First-principles data

| formula | symmetry | case | method | remark | result | experiment |
|---|---|---|---|---|---|---|
| Ba2CePtO6 | Fm-3m | neutral Ce vacancy, 40-atom cell, from the pure elements | HSE06 | doubtful: it includes the strain energy of another functional's geometry | E_form 14.69 eV | - |
| monoclinic HfTi₂Ni₂Si₃ | Pm, monoclinic | neutral Ni on the Ti site (9-fold site), 32 atoms/cell | BEEF-vdW | - | electronic density of states near the Fermi level (within about 0.4 eV) 0.788 states/eV per atom | - |
| trigonal TaW₃S₂Se₆ | P3m1, trigonal | - | LAK | - | electronic density of states near the Fermi level (within about 0.4 eV) 0.184 states/eV per atom | - |
| triclinic ScAlGa₂Nb₄O₁₆ | P1, triclinic | - | MACE-MPA-0 (machine-learned potential) | - | volume per atom 11.2 Å^3/atom | - |
| orthorhombic CdHg₄S₂Se₃(1 0 0) slab | Imm2, orthorhombic | 6.4 Å thick film | HISS | - | CBM depth below vacuum 4.31 eV | - |
| orthorhombic ZnTe(0 1 0) slab | Pmmn, orthorhombic | 13.2 Å thick film | r2SCAN | - | γ_surf 0.16 J m-2 | ZnTe (F-43m): surface energy 0.56 J/m² ((110) face, fracture energy, fracture experiments) |
| monoclinic SrV₂O₆ | C2/m, monoclinic | - | PBEsol | - | theoretical direct gap Eg,dir 2.628 eV | - |
| monoclinic ZrReSe₄ | C2/m, monoclinic | atomically thin sheet, layer number N = 1 | r2SCAN+rVV10 | - | vacuum work function 5.50 eV | - |
| orthorhombic Pd₇SnP₂(1 1 0) slab | Fmmm, orthorhombic | 4.0 Å thick film | BEEF-vdW | - | vacuum work function 4.86 eV | - |
| SrIr2O6 | P-31m | - | HSE06 | - | theoretical band-gap energy 0.00 eV | - |
| hexagonal UHg₂(10-11) slab | P6/mmm, hexagonal | 9.8 Å thick film | MS-B86bl | doubtful: it includes the strain energy of another functional's geometry | γ_surf 0.97 J m-2 | - |
| RuZn3Cd3 | C2/m | - | LDA | - | electronic density of states near the Fermi level (within about 0.4 eV) 0.382 states/eV per atom | - |